DFT results

C interstitial at the asymmetric Σ75 (3 -4 0)/(2 -11 10) grain boundary in bcc Mo (52.2°), site ranked 133 of 140 from the most stable by a learned potential, 0.67 solute atoms per nm² / DFT (PBEsol) (remark: not checked against measurements) / E_seg relative to the most stable site in bulk Mo (negative if bound): 0.02 eV